Calculated properties

At the HSE level, a sulfur-on-antimony substitution (S_Sb) in a sheet of SbSeO (1 in 10) (remark: doubtful: the cell isn't fully relaxed) shows a VBM depth below vacuum of 5.89 eV.
At the GGA-PBEsol level, S substituting for Cl (site 2 of 2) in KLaIn2Cl6 (space group R3) (1 in 18) shows a calculated maximum bandgap in the neighbourhood of the Fermi energy of 1.873 eV and a calculated occupied-unoccupied gap of 0.300 eV.
According to PET-OMat-S (machine-learned potential), the FeIn2Se4(101) surface (space group I-42m) (10.3 Å film) has a surface energy σ of 0.34 J/m^2.
According to GGA-PBEsol, a neutral molybdenum vacancy (V_Mo) in Ta3Mo2 (space group I4/mmm) (25-atom cell, Mo-rich) has an energy of formation of 3.34 eV.
At the GGA-PBEsol level, LuNiIn2 (space group Cmcm) shows a formation energy of -0.44 eV per atom.
At the GGA-PBEsol level, a neutral O vacancy (site 4 of 4) in WTiO4 (space group P21) (24-atom cell) shows a density of states N(E) averaged over approximately EF ± 0.4 eV of 0.388 states/eV per atom.
At the GGA-PBEsol level, the Sn2Te5(100) surface (space group C2/m) (17.5 Å film) shows a surface energy σ of 0.14 J/m^2.
According to rVV10, a sheet of CaI2 (space group R-3m) (2 layers) has an EA of 3.13 eV.
According to r²SCAN+D3(BJ), a molybdenum-on-niobium substitution (Mo_Nb) in Hf2Nb2VC5 (space group R-3m) (1 in 8) has an energy of substitution of 1.43 eV.
At the SG4 level, Sn5BiSb4 (space group Fmmm) shows a density of states N(E) averaged over approximately EF ± 0.4 eV of 0.523 states/eV per atom.
At the r²SCAN+SOC level, the Sc4Ru3Ga(10-10) surface (space group R-3m) (3.9 Å film) (remark: doubtful: it includes the strain energy of another functional's geometry) shows a surface energy σ of 1.81 J/m^2.
At the r²SCAN+rVV10 level, a bismuth-on-antimony substitution (Bi_Sb) (11-fold site) in Ti2Ru3Sb2 (space group R3m) (1 in 14) shows a calculated maximum bandgap in the neighbourhood of the Fermi energy of 0.548 eV and a calculated occupied-unoccupied gap of 0.548 eV.